First-principles data

- α-cristobalite SiO2(101) with 4.9 single silanols per nm², band of the bend of OH bonded to Hf and Si (the lower in wavenumber of 2 such; one mode per cell) at the reacting site before the step Hf-O-H* + GaMe3 → Hf-O-GaMe2* + CH4 (earlier: HfCl4 binds at O-H and loses Cl as HCl, then H2O replaces the grafted group's Cl with OH, releasing HCl (three times)), 1.6 nm² cell: PBEsol (remark: not checked against measurements; less sure, as it couples to atoms that were held) absolute IR intensity A per cell (E-field perpendicular to the surface) 24 km/mol